First-principles data

Formula & Symmetry & Method & Result \\
\hline
SrBaCl$_{2}$F$_{2}$ & P4mm & r2SCAN shifted to the HSE06 gap & static refractive index n(0) 1.68; electronic contribution to the dielectric constant 2.81; real part of the complex refractive index at 589 nm 1.69; long-wavelength Δn 0.012; birefringence Δn at 589 nm 0.013; Abbe number (ν$_{d}$) 59 \\
Ac$_{3}$SbN$_{2}$ & Cmcm & r2SCAN+rVV10 shifted to the HSE06 gap & static refractive index n(0) 3.10; electronic contribution to the dielectric constant 9.63; real part of the complex refractive index at 589 nm 4.40; long-wavelength Δn 0.201; birefringence Δn at 589 nm 1.292; lowest photon energy with direct absorption coefficient α$_{dir}$ ≥ 1 μm⁻¹ 1.68 eV \\